Computed values

MoOs4Ru3 (P-6m2) / DFT-r2SCAN / volume: 14.0 A^3/atom
sodium lutetium fluoride (P4/nbm) / DFT-r2SCAN / volume: 12.7 A^3/atom